First-principles data

(0001)-oriented β-Si3N4 covered by NH2 and NH species at respective areal densities of 6.0 and 6.0 per nm², etch step (*N)2(*NH)Si(OCH3) + HCl(g) → (*N)2(*NH)SiCl + CH3OH(g) (HCl replacing OCH3), 1.50 nm² cell | r²SCAN+rVV10 (remark: not checked against measurements) | reaction energy (from the separated reactants to the separated products) 0.09 eV | reaction energy (from the separated reactants to the adsorbed products, before desorption) -0.31 eV | desorption energy of the gaseous product 0.40 eV
F-covered Ir(111) (8.8 F atoms per nm² on the terrace), etch step *IrF5 + *F → IrF6(g) (the Ir is an adatom, and takes F from the terrace), 1.02 nm² cell | r²SCAN+rVV10 (remark: not checked against measurements; the open-shell product is less sure) | reaction energy (to the separated products) 3.09 eV | desorption energy of the gaseous product (from its lowest adsorbed form found) 2.43 eV
Al(C2H5)2Cl(ads) → Al(C2H5)Cl(ads) + C2H5(ads) on Ni2Al3(10-11) with Al termination | RPBE//rev-vdW-DF2 (remark: this method puts whole depositions too far uphill) | reaction energy (each species adsorbed separately) -0.41 eV
cyclo[C(O)CCH2CHCHCHCHCH]* + O* → cyclo[C(O)CCH2CHCHCCHCH]* + OH* on Rh(100) | rev-vdW-DF2 (remark: not checked against measurements) | reaction energy (each species adsorbed separately) -0.21 eV
the reaction CHCHCHCHCCH* → CHCHCHCH* + CHC* on Hf/N-terminated HfN(100) | rev-vdW-DF2 (remark: not checked against measurements) | reaction energy (each species adsorbed separately) 0.65 eV
elementary step SiH3Cl* → SiH2Cl* + H* on the Si termination of tetragonal MoSi2(112) at 6.5 nm⁻² Br precoverage, 1.24 nm² cell | optB88-vdW//rev-vdW-DF2 (remark: not checked against measurements; the surface itself rearranges; the layer rearranges into a higher form than its reference, and a lower one may exist; the layer has a lower arrangement that the search missed) | reaction energy (each species adsorbed separately) 0.18 eV
(2×1)-reconstructed Si0.5Ge0.5(100) surface with each dimer atom terminated by one chlorine atom, etch step (*Si)GeCl3 → *SiCl + GeCl2(g) (GeCl2 leaving; once the site has reacted with 2 Cl2), at the Ge that starts bonded to Cl at 2.18, Cl at 2.18, Cl at 2.20, Cl at 2.77 and Si at 2.53 Å, whose 2.18 Å bond breaks, whose 2.53 Å bond breaks, 1.22 nm² cell | r²SCAN+rVV10 (remark: this method missed its lab check on desorption; includes the strain of a crowded layer; may include the relief of strain in an etched pit; one random arrangement of the alloy; other bonds change too) | reaction energy (to the separated products) -0.42 eV | desorption energy of the gaseous product 0.14 eV
Ge(100)-(2×1), with one H on each dimer atom, etch step H(g) → H (on its neighbour Ge), with the surface's Ge-Ge parted (the first reaction of H• near the Ge-Ge back bond of (*Ge)2(*GeH)GeH), 1.28 nm² cell | RPBE//r²SCAN+rVV10 (remark: not checked against measurements) | reaction energy (from the separated reactants to the product) -0.95 eV
bond-breaking step CH3OH* → CH2OH* + hydrogen adatom on molybdenum (110) with a preadsorbed (CH3)3CN density of 2.9 nm⁻², 1.75 nm² cell | RPBE//rev-vdW-DF2 (remark: not checked against measurements) | reaction energy (each species adsorbed separately) -0.38 eV
surface reaction CH3C(O)CHCCH2(ads) → CH3C(O)CHCCH(ads) + H(ads) on ScSi(010) with mixed Sc/Si termination (c < a < b) | RPBE//rev-vdW-DF2 (remark: not checked against measurements) | reaction energy (each species adsorbed separately) 0.17 eV
surface reaction H2* + O* → OH* + H* on the Si-terminated Mo5Si3(110) surface | rev-vdW-DF2 (remark: not checked against measurements) | reaction energy (each species adsorbed separately) -0.30 eV
Si(100)-(2×1) passivated with one Cl per dimer atom (two per dimer), etch step (*Ge)2(*GeCl)SiCl + Cl(g) → (*Ge)(*GeCl)SiCl2 + *Ge• (Cl• breaking the Si-Ge back bond, from the Si side; Ge in place of three of the site's Si neighbours), 1.18 nm² cell | rev-vdW-DF2//r²SCAN+rVV10 (remark: not checked against measurements; its electronic state is in doubt; without the halogen atom's spin-orbit coupling) | reaction energy (from the separated reactants to the product) -1.64 eV
amorphous InGaZnO4, reaction Zn-O + NH3 → Zn-NH2 + H-O of one molecule with one Zn-O bond, at one 1.97 Å bond picked as typical, with the attacked Zn bonded to 5 O, and the leaving O to 1 Ga, 1 Zn and 1 In at angles of 99° and 126° to the bond | PBE0-D3(BJ) on r²SCAN+rVV10 geometries (remark: the same calculation in r2SCAN+rVV10 missed its lab check on reaction energies; a learned potential made the glass; other bonds change too; the search is unsure in glasses with a metal; the attacked bond doesn't fully break) | reaction energy (from the free gas and the empty glass, negative if favourable) 1.37 eV
hydroxylated rutile SnO2(110) with 4.7 terminal and 4.7 bridging OH groups per nm², reaction O-H* + O-Sn(OH)3* → (O)2Sn(OH)2* + H2O (condensation; following O-H* + SnCl4 → O-SnCl3* + HCl and then O-SnCl3* + H2O → O-SnCl2(OH)* + HCl and then O-SnCl2(OH)* + H2O → O-SnCl(OH)2* + HCl and then O-SnCl(OH)2* + H2O → O-Sn(OH)3* + HCl; the grafted Sn is bonded to one O and one OH of the surface), 1.29 nm² cell | ωB97M-V//r²SCAN+rVV10 (remark: not checked against measurements; sensitive to the slab's thickness) | reaction energy (to the separated products) 1.25 eV | reaction energy (to the separated products, at the best site found) 1.02 eV | reaction energy (to the adsorbed products, before desorption) 0.09 eV | desorption energy of the gaseous product 1.16 eV
β-PbF2(111), ligand transfer F* + SiCl2(CH3)2 → Cl* + SiFCl(CH3)2, which hands Cl to a top Pb atom (originally bonded to 7 F), 1.35 nm² cell | HSE06-D3(BJ)//r²SCAN+rVV10 (remark: not checked against measurements; may include a rearrangement of the surface) | reaction energy (from the most strongly bound state found to the separated products) 0.77 eV
amorphous SiO_x (x = 1.5) in a supercell of composition Si44O66, reaction Si-O + NH3 → Si-NH2 + H-O of one molecule with one Si-O bond, at one 1.63 Å bond picked as typical, with the attacked Si bonded to 4 O, and the leaving O to 2 Si at an angle of 156° to the bond | PBE0-D3(BJ) on r²SCAN+rVV10 geometries (remark: the same calculation in r2SCAN+rVV10 missed its lab check on reaction energies; the glass is a bond-switching model) | reaction energy (from the free gas and the empty glass, negative if favourable) 0.99 eV
amorphous Al2O3 with an unpassivated surface, ligand transfer O* + TiF4 → O-TiF3* + F*, which hands F to a top Al atom (originally bonded to 3 O), 1.11 nm² cell | HSE06-D3(BJ)//r²SCAN+rVV10 (remark: not checked against measurements; includes a rearrangement of the surface; one patch of a glass that a learned potential made) | reaction energy (from the separated reactants to the product) -2.71 eV
α-cristobalite SiO2(101) at a hydroxyl coverage of 4.9 nm⁻² (one OH per silanol Si), reaction O-Zr(C5H5)(NMe2)2* + H2 → O-ZrH(C5H5)(NMe2)* + HNMe2 (co-reactant's ligand exchange; following O-H* + ZrCp(NMe2)3 → O-Zr(C5H5)(NMe2)2* + HNMe2; the grafted Zr is bonded to one O of the surface), 1.63 nm² cell | rev-vdW-DF2//r²SCAN+rVV10 (remark: not checked against measurements; other bonds change too) | reaction energy (from the separated reactants to the separated products) -0.22 eV | reaction energy (from the separated reactants to the adsorbed products, before desorption) 0.00 eV
bare (110)-oriented In0.5Ga0.5As substrate, etch step *InF + HF(g) → *InF-F + H (on 1 As) (HF splitting its H-F bond; once the site has reacted with 1 HF), 1.46 nm² cell | RPBE//r²SCAN+rVV10 (remark: not checked against measurements; other bonds change too; the alloy is an ordered stand-in; the product isn't quite the equation's) | reaction energy (from the separated reactants to the product) -0.26 eV
the reaction HfCpCl2* → HfCl2* + (Cp)* on Si-terminated HfSi(210) (axes b < c < a) | r²SCAN+rVV10//rev-vdW-DF2 (remark: this method puts whole depositions too far uphill) | reaction energy (each species adsorbed separately) 1.03 eV
otherwise H-covered InN(0001), reaction OH* + H* → H2O(g) (recombinative desorption) at two neighbouring top atoms (In-OH and In-H), H on three top atoms in four, 1.30 nm² cell | rev-vdW-DF2//r²SCAN+rVV10 (remark: not checked against measurements; the surface rearranged as it relaxed) | reaction energy (to the separated products) 1.00 eV
Al(CH3)3* + ZrCl4* → Al(CH3)3Cl* + ZrCl3* on the Al-terminated (110) surface of D0₂₃ ZrAl3 | rev-vdW-DF2 (remark: this method puts whole depositions too far uphill) | reaction energy (each species adsorbed separately) 1.17 eV
adsorbed Cu(C2H5) → adsorbed Cu(C2H4) + adsorbed H on η2-CuAl(001) with Al/Cu termination, lattice axes labelled so that b < c < a | RPBE//rev-vdW-DF2 (remark: this method puts whole depositions too far uphill) | reaction energy (each species adsorbed separately) 0.48 eV
Ru(10-10) with 1.1 F per nm² on its terrace, etch step *RuO + *F → RuOF(g) (the Ru is an adatom, and takes F from the terrace), 0.92 nm² cell | r²SCAN+rVV10 (remark: not checked against measurements; its electronic state is in doubt; r2SCAN+rVV10's magnetism here may be an artefact; the product is barely a minimum) | reaction energy (to the adsorbed products, before desorption) 0.34 eV